Computed values

formula & case & method & site-projected magnetic moment of the Ge (atomic spheres) at 153.13 fs [μB] & site-projected magnetic moment of the Ge (atomic spheres) at 193.26 fs [μB] \\
\hline
pristine Si0.5Ge0.5(100) in the p(2×2) asymmetric-dimer configuration & recoil ejection of Ge from the surface, kick 50° from the outward normal at a random open azimuth to the Ge atom, which has 2 Ge-Ge and 1 Ge-Si bonds to the surface and is outermost, 1.22 nm² cell at 0 K, one trajectory after a recoil of 11.74 eV & r2SCAN molecular dynamics & 0.68 & 0.72 \\